First-principles data

[r2SCAN+rVV10] (100)-oriented orthorhombic BaY₂Te₄ surface (Pnma, no. 62): γ_surf = 0.5 J m⁻²
[r2SCAN] Au (gold): ρ = 18.65 g/cm3, E_coh = 3.42 eV/atom, DOS(EF) = 0.268 per eV per atom [expt.: density = 19.3 g/cm³ (native gold), cohesive energy = 368 kJ/mol (heat of sublimation)]
[r2SCAN+rVV10] rhombohedral InSi₆Te₈ (R3̄, no. 148): magnetization M = 0.0 μB/atom
[r2SCAN] olivine-type LiScGeO₄: magnetization M = 0.0 μB/atom